* Ca2Sb2O7 [Fd-3m]: r2SCAN Sb 5s electron count per atom (filled states) 0.7, VBM-referenced center of mass of the occupied Sb 5s partial DOS -10.08 eV, Sb 5p electron count per atom (filled states) 1.1, VBM-referenced center of mass of the occupied Sb 5p partial DOS -6.62 eV, O 2p electron count per atom (filled states) 5.2, VBM-referenced center of mass of the occupied O 2p partial DOS -3.75 eV
* Cs3CeCu2Br9 [P-3m1]: r²SCAN+rVV10 resistivity–mean free path product along the worst axis 185 ×10⁻¹⁶ Ω m², transport spin polarisation -100 %